* WRu2Ga [P4/mmm], (110) surface, 4.2 Å film: optB88-vdW (remark: doubtful: it includes the strain energy of another functional's geometry) surface energy per unit area 2.18 J/m2
* Rb2Te5 [C2/m], (001) surface, 5.1 Å film: vdW-DF2 (remark: doubtful: it includes the strain energy of another functional's geometry) surface energy per unit area 0.21 J/m2